First-principles data

Formula	Space group	Theory	Remark	Result	expt.
praseodymium disilicate	P2$_{1}$/c, #14	r²SCAN	4f levels left out	energy above the ground-state hull 0.0 meV per atom; density ρ 4.83 g/cm3	density = 4.9 g/cm³ (α, X-ray density)
Cr$_{3}$Co$_{2}$N	P4$_{1}$32, #213	r²SCAN	-	principal EFG component V$_{zz}$ at the Cr site 3.37 ×10²¹ V/m²; asymmetry parameter η of the Cr EFG tensor 0.50; Cr NQCC (absolute value) 12.2 MHz; highest nuclear quadrupole resonance frequency of chromium 6.36 MHz; principal EFG component V$_{zz}$ at the Co site -2.41 ×10²¹ V/m²; asymmetry parameter η of the Co EFG tensor 0.31	-